Q: What does transition-state theory on ωB97M-V//r²SCAN+rVV10 give for the reaction SiCl3* → SiCl2* + Cl* (further dissociation; following Si2Cl6 → SiCl3* + SiCl3*; the grafted Si is bonded to one N of the surface; SiCl3 = trichlorosilyl) on bare β-Si3N4(0001) surface (1.50 nm² supercell) (remark: not checked against measurements; the starting surface has a lower form)?
A: The log10 of the rate coefficient for crossing the barrier, in s⁻¹, at 100 °C is 3.9, the log10 of the rate coefficient for crossing the barrier, in s⁻¹, at 200 °C is 5.7, the log10 of the rate coefficient for crossing the barrier, in s⁻¹, at 300 °C is 6.9 and the log10 of the rate coefficient for crossing the barrier, in s⁻¹, at 400 °C is 7.8.

Task: estimate the r²SCAN+rVV10 result for an isolated slab with 8 metal-atom layers built from bulk ferroelectric Pca21 Hf0.5Zr0.5O2 in the (111) orientation (polar direction c, Hf/Zr/Hf/Zr plane sequence, each surface loses 4 O per 45 Å² cell and gains 2 F per O lost) (remark: not checked against measurements; includes the effect of the field from its faces' net charge).
Answer: excess stress per surface in the direction of the 7.14 Å cell edge (positive values tensile) -0.66 N/m, half the slab's total excess 2D stress perpendicular to the 7.14 Å lattice vector (tensile positive) 0.69 N/m and unsigned excess shear stress τ per film face along the cell's 7.14 Å side 0.56 N/m

Q: What does r²SCAN+rVV10 give for the band of the bend of SiH bonded to three C (mixed with the motion of the slab's own bonds; skeletal bend at C bonded to four Si; the 3rd highest in wavenumber of 3 such; one mode per cell) at the reacting site after the step SiH4(g) → SiH3* + H* (at two bonded surface atoms (bare Si and bare C)) on 4H-SiC(11-20) covered with hydrogen except at the reacting site (1.1 nm² surface cell) (remark: the product may have lower forms; less sure, as it couples to atoms that were held)?
A: The contrib. of named motion to band is 22 %.

Q: What does r²SCAN on r²SCAN+rVV10 geometries give for a surface Ge atom (bonded to 3 Ge, and to N of the adsorbate; 0.4 Å below the adsorbate-free surface's top heavy atom) beside the adsorbed product of the step ZrCp(NMe2)3 → Zr(C5H5)(NMe2)2* + NMe2* on clean Ge(100)-p(2×2) surface with asymmetric dimers (θ = 0.78 nm⁻²) (remark: the product may have lower forms)?
A: The ground-state QTAIM charge of Ge is 0.50 e and the q_Bader(Ge) with the core hole (hole charge included) is 0.28 e.

Task: estimate the RPBE result for Ta_2 adsorbed on bare NiSi(010) in the Pnma setting with b as the shortest cell edge (putative global minimum, including any reaction with the surface) (remark: the same calculation in r2SCAN+rVV10 missed its lab check; may include a change of the surface itself; it reacts with the surface, and a lower structure may well be missing; the thin slab distorts; the surface is metastable, as it has a lower form).
Answer: energy released per atom when isolated adatoms aggregate into the cluster (positive if exothermic) 0.37 eV and formation energy per atom with respect to bulk metal 0.14 eV

Q: What does HSE06 hybrid DFT give for interstitial C in beta-Ga2O3 [C2/m] (charge +1, spin 1/2, about C1 symmetry, nucleus: Ga with 6 O at 1.91 to 2.10 Å, 2.76 Å from the atom with the most spin) (remark: this charge is never the stable one)?
A: The ⁶⁹Ga quadrupole coupling constant is 14.7 MHz, the asymmetry of the EFG tensor is 0.52, the local spin population from Voronoi analysis is 0.008 electrons, the s-orbital spin population in the atom's PAW sphere is 0.004 electrons, the spin-up minus spin-down p occupation in the atom's PAW sphere is 0.002 electrons and the d-orbital spin population in the atom's PAW sphere is 0.001 electrons.

Task: estimate the binary-encounter-Bethe (BEB) theory on G0W0 levels//ωB97X-D3(BJ) result for gaseous InMe2F (name: fluorodimethylindium) (remark: not checked against measurements).
Answer: total ionization cross section at an incident electron energy of 12 eV 0.253 Å², total ionization cross section at an incident electron energy of 15 eV 1.18 Å², total ionization cross section at an incident electron energy of 20 eV 3.68 Å², total ionization cross section at an incident electron energy of 30 eV 7.31 Å², total ionization cross section at an incident electron energy of 50 eV 10.7 Å² and total ionization cross section at an incident electron energy of 70 eV 11.7 Å²

Task: estimate the r²SCAN ΔSCF on r²SCAN+rVV10 geometries result for an O atom (in C2H3O2; bonded to C; accepting an H bond from O) of the adsorbed product of the step OH* + AcOH → OAc* + H2O on hydroxylated rutile SnO2(110) slab, 4.7 terminal OH and 4.7 μ-OH per nm² (θ = 0.78 nm⁻²) (remark: its lab check passed, but had no case like this; the product may have lower forms).
Answer: O 1s core ionization energy (relative to the vacuum level of the surface with no adsorbate, calibrated using one experimental peak) 537.06 eV, ΔEB(O 1s) relative to the substrate line 1.06 eV, initial-state contribution to the O 1s core-level shift relative to the substrate peak -0.28 eV and O 1s final-state shift vs. the substrate line 1.34 eV